Compound, System, Method, Remark, Result
amorphous InGaZnO₄ with a low mass density of 5.24 g cm⁻³, "O atom (bonded to 1 In, 1 Ga and 1 Zn; 3.52 Å from the defect) at an O vacancy (charge +2; the missing O was bonded to 1 In, 1 Ga and 1 Zn; nearest metals In at 2.2 Å, Zn at 2.7 Å, Ga at 2.8 Å, Zn at 3.0 Å and Zn at 3.2 Å)", r²SCAN, such values missed their lab check; a learned potential made the glass, oxygen-17 quadrupolar coupling C_Q -4.51 MHz; quadrupole asymmetry parameter η 0.50
amorphous In₂O₃ (a-In₂O₃), "O atom (bonded to 4 In; to 3 In without the defect; 3.56 Å from the defect) at interstitial H (charge -1; as a hydroxyl; nearest metals In at 2.7 Å, In at 2.9 Å, In at 2.9 Å, In at 3.0 Å and In at 3.2 Å)", LAK on r2SCAN geometries, "such values missed their lab check; a learned potential made the glass; the structure isn't a minimum in HSE06; it may ionize in a larger cell; metals trap two of the electrons, and in HSE06 such forms are almost never as stable as charge +1; includes a lasting rearrangement of the glass", oxygen-17 quadrupolar coupling C_Q -1.91 MHz
amorphous Ga-Zn mixed oxide with a molar Ga-to-Zn ratio of 1:2, "O atom (bonded to 1 Ga and 2 Zn; 3.14 Å from the defect) at interstitial H (charge +1; as a hydroxyl; nearest metals Ga at 2.4 Å, Zn at 2.5 Å, Zn at 2.5 Å, Zn at 2.6 Å and Zn at 2.8 Å)", r²SCAN, such values missed their lab check; a learned potential made the glass; includes a lasting rearrangement of the glass, oxygen-17 quadrupolar coupling C_Q 4.68 MHz; quadrupole asymmetry parameter η 0.66
"amorphous mixed oxide of indium, gallium and zinc in the atomic proportions 2:1:2", "O atom (bonded to 1 In, 2 Ga and 1 Zn; to 1 In and 2 Ga without the defect; 2.48 Å from the defect) at interstitial H (charge -1; as H on metal; nearest metals Ga at 1.6 Å, Ga at 2.1 Å, Zn at 2.9 Å, Ga at 3.2 Å and Ga at 3.2 Å)", LAK on r2SCAN geometries, such values missed their lab check; a learned potential made the glass; usually not the lowest form at this charge, oxygen-17 quadrupolar coupling C_Q 4.61 MHz